crystal	space group	system	method	remark	result
ZnMgSeTe	R3m, no. 160	As incorporated on the Se sublattice, substitution level 1/7	GGA-PBEsol	-	substitution energy 2.52 eV
Cu2AgPS4	Pmn2_1, no. 31	Mn incorporated on the Ag sublattice, substitution level 1/4	r²SCAN	-	lattice constant a 7.573 Å; lattice constant b 6.307 Å; lattice constant c 6.156 Å; mean distance from the doped site to its 4 nearest neighbours 2.388 Å; change in volume per atom -0.474 %
AlPt3Fe2(010) surface	Cmmm, no. 65	5.8 Å thick	HSE	-	work function 4.74 eV
Rh3RuHf4(100) surface	I4/mmm, no. 139	6.8 Å thick	HISS	-	density of states within about 0.2 eV of the Fermi level 0.611 states/eV per atom
Pb4O2SBr2(010) surface	C2/m, no. 12	8.1 Å thick	HSE	-	ionization potential 5.57 eV
ordered In0.25Ga0.75S	R3m, no. 160	neutral In monovacancy, supercell of 32 atoms	rVV10	-	largest spin moment on one atom 0.241 μB
MoCo3Si4	R3	neutral Mo-on-Si antisite (next to 6 Co, 1 Mo and 6 Si), 32-atom cell, from the pure elements	GGA-PBEsol	-	formation energy 2.00 eV
In2Ag4SbAsSe8	Cm, no. 8	-	HSE	-	hole mass (harmonic mean over directions) 1.312 m_e; energy of mixing from Ag2InSbSe4 and Ag2InAsSe4 in the Aem2 structure 1.020 meV/atom
La6In2CO	Fm-3m	Cl substituting for C, 1 in 4	r2SCAN+SOC	doubtful	substitution energy -1.94 eV
Lu4Ag3LiTe8	P-3m1, no. 164	-	PBEsol0	doubtful: it includes the strain energy of another functional's geometry	energy of mixing from LiLuTe2 and AgLuTe2 in the P-3m1 structure -2.647 meV/atom
TcK2Cl6	-	(111) surface slab, thickness ≈ 11 Å	vdW-DF3-opt1	-	density of states within about 0.2 eV of the Fermi level 1.298 states/eV per atom
AlGa3TeSe3	P3m1, no. 156	Br incorporated on the Te sublattice (next to 3 Al), substitution level 1/6	rVV10	doubtful	net spin moment of the cell 0.500 μB; largest spin moment on one atom 0.034 μB
ZnCdSeTe	R3m, no. 160	neutral Cd self-interstitial, supercell of 28 atoms	HSE	-	computed widest gap near the Fermi level 1.242 eV; computed gap between filled and empty levels 1.242 eV
Ni2PdFe2Mn(110) surface	P4/mmm, no. 123	3.7 Å thick	GGA-PBEsol	-	density of states within about 0.2 eV of the Fermi level 0.962 states/eV per atom; largest spin moment on one atom 3.680 μB
Co2Mn(001) surface	Cmcm, no. 63	3.9 Å thick	HSE	-	net magnetic moment 2.58 μB per atom
Ti2CuSb3	P-4m2, no. 115	-	LDA	-	density of states within about 0.4 eV of the Fermi level 0.740 states/eV per atom